DFT results

[PET-OMat-S (machine-learned potential)] HfVSi (P-62m): softest optical mode frequency at q = 0 (negative if unstable) = 106.2 cm⁻¹
[GGA-PBEsol] I₅KZn₂ (C2) (remark: without LO-TO splitting): highest Γ-point phonon frequency = 205 cm⁻¹
[DFT-LDA] Al₇As₆P (R3m): calculated lowest direct bandgap = 1.902 eV
[r²SCAN] CZr₃ (P6₃22): Voigt–Reuss–Hill shear modulus = 59.70 GPa, Hill Young's modulus E_H = 155.0 GPa, elastic stiffness coefficient c11 = 214.3 GPa, elastic stiffness coefficient c12 = 88.70 GPa, elastic stiffness coefficient c13 = 81.40 GPa, elastic stiffness coefficient c33 = 219.0 GPa